First-principles data

Crystal  System  Theory  Remark  Result
an adlayer of iPr-amd on Al/Cu-terminated η2-CuAl(001) (axes b < c < a)  1.48 nm² cell, iPr-amd: N,N'-diisopropylacetamidinate  optB88-vdW//rev-vdW-DF2  not checked against measurements  adlayer energy of formation normalized per adsorbate, 0.7 adsorbates per nm², reference gases CH4, NH3 and H2 4.23 eV; adlayer energy of formation normalized per adsorbate, 1.4 adsorbates per nm², reference gases CH4, NH3 and H2 4.16 eV; adlayer energy of formation normalized per adsorbate, 2.0 adsorbates per nm², reference gases CH4, NH3 and H2 4.70 eV
an adlayer of CH on Al/Cu-terminated θ-CuAl2(101)  1.41 nm² cell  rev-vdW-DF2  not checked against measurements; the surface itself rearranges; may be far too high, as forms that rebuild the surface were set aside  E_f per adsorbate at 8.5 nm⁻² (average, referenced to CH4(g) and H2(g)) 1.60 eV; E_f per adsorbate at 9.2 nm⁻² (average, referenced to CH4(g) and H2(g)) 1.62 eV
an adlayer of EtCp on Co/Si-terminated CoSi2(110)  1.21 nm² cell  RPBE//rev-vdW-DF2  not checked against measurements; lies above a mixture of thinner and denser layers in rev-vdW-DF2  E_f per adsorbate at 4.1 nm⁻² (average, referenced to CH4(g) and H2(g)) 9.08 eV
Al-terminated Ni2Al3(10-11) with an adlayer of C2H5  supercell area of 1.21 nm²  rev-vdW-DF2  not checked against measurements; a forced packing, past saturation  E_f per adsorbate at 9.1 nm⁻² (average, referenced to CH4(g) and H2(g)) 1.42 eV; E_f per adsorbate at 9.9 nm⁻² (average, referenced to CH4(g) and H2(g)) 1.66 eV
Cp-covered Ir(100)  supercell area of 1.86 nm²  RPBE//rev-vdW-DF2  not checked against measurements  E_f per adsorbate at 0.5 nm⁻² (average, referenced to CH4(g) and H2(g)) 4.77 eV; E_f per adsorbate at 1.1 nm⁻² (average, referenced to CH4(g) and H2(g)) 4.83 eV; E_f per adsorbate at 1.6 nm⁻² (average, referenced to CH4(g) and H2(g)) 4.90 eV; E_f per adsorbate at 2.1 nm⁻² (average, referenced to CH4(g) and H2(g)) 4.97 eV; E_f per adsorbate at 2.7 nm⁻² (average, referenced to CH4(g) and H2(g)) 5.06 eV; E_f per adsorbate at 3.2 nm⁻² (average, referenced to CH4(g) and H2(g)) 5.66 eV
atomic aluminum adsorbed as a layer on Rh(100)  supercell area of 1.16 nm²  rev-vdW-DF2  not checked against measurements  E_form per adsorbate (mean, 0.9 nm⁻², μ_Al = bulk Al) -1.77 eV; E_form per adsorbate (mean, 3.4 nm⁻², μ_Al = bulk Al) -1.74 eV; E_form per adsorbate (mean, 5.2 nm⁻², μ_Al = bulk Al) -1.71 eV; E_form per adsorbate (mean, 6.9 nm⁻², μ_Al = bulk Al) -1.72 eV; E_form per adsorbate (mean, 8.6 nm⁻², μ_Al = bulk Al) -1.68 eV; E_form per adsorbate (mean, 10.3 nm⁻², μ_Al = bulk Al) -1.61 eV
Al/Ru-terminated RuAl(110) with an adlayer of O atoms  supercell area of 1.01 nm²  RPBE//rev-vdW-DF2  not checked against measurements; the surface itself rearranges; at best metastable in rev-vdW-DF2; lies above a mixture of thinner and denser layers in rev-vdW-DF2; may be far too high, as forms that rebuild the surface were set aside  average formation energy per adsorbate at a coverage of 12.8 nm⁻², relative to gas-phase O2 -2.48 eV
F/D0_23-ZrAl3(110) (Al-terminated), with F as atoms  supercell area of 1.47 nm²  optB88-vdW//rev-vdW-DF2  not checked against measurements; lies above a mixture of thinner and denser layers in rev-vdW-DF2  average formation energy per adsorbate at a coverage of 4.1 nm⁻², relative to gas-phase F2 -4.50 eV; average formation energy per adsorbate at a coverage of 6.1 nm⁻², relative to gas-phase F2 -4.46 eV